Simulation summary

With optB88-vdW//rev-vdW-DF2, we obtain for the reaction IrCl* → Ir* + Cl* on Ir(111) precovered with 16.5 Si per nm² (1.03 nm² cell) (remark: this method puts whole depositions too far uphill; the surface itself rearranges; the layer rearranges into a lower form than its reference; an adsorbed state may be short-lived; the layer has a lower arrangement that the search missed; the layer is metastable) a reaction energy (each species adsorbed separately) of -0.57 eV. Calculations on the etch step *MoOCl2 + *Cl → MoOCl3(g) (the Mo is an adatom, and takes Cl from the terrace) on Mo(110) with 3.6 Cl per nm² on its terrace (1.12 nm² cell) with RPBE//r²SCAN+rVV10 (remark: not checked against measurements; the open-shell product is less sure) yield a reaction energy (to the separated products) of 3.39 eV. With HSE06-D3(BJ)//r²SCAN+rVV10, we obtain for the reaction O-H* + TiCl4 → O-TiCl3* + HCl on Cu2O(100) with 5.6 bridging OH per nm² (a model of copper's native oxide) (1.43 nm² cell) (remark: not checked against measurements; other bonds change too) a reaction energy (from the separated reactants to the adsorbed products) of -1.70 eV, a reaction energy (from the separated reactants to the separated products) of -1.07 eV and a desorption energy of the gaseous product of 0.63 eV. With HSE06-D3(BJ)//r²SCAN+rVV10, we obtain for the etch step (*Ge)2(*GeBr)GeBr → (*Ge)2GeBr2 + *Ge (Br moving from its neighbour; once the site has reacted with 1 Br2) on bare Ge(100), with buckled dimers (p(2×2)) (1.28 nm² cell) (remark: not checked against measurements; other bonds change too; the product isn't quite the equation's) a reaction energy of 0.31 eV.